Calculated properties

## O vacancy near the interface of nitrided SiO2 on 4H-SiC(11-20), 0.6 Å into the amorphous SiO2 from interface 1, at a site bonded to 2 Si
HSE results
remark: one site in one model; one charge is only metastable; the defect moves or rebonds away from this site; this method missed its lab check
transition level above valence band of amorphous SiO2 (-1/-2): 5.90 eV
transition level below conduction band of amorphous SiO2 (-1/-2): 1.57 eV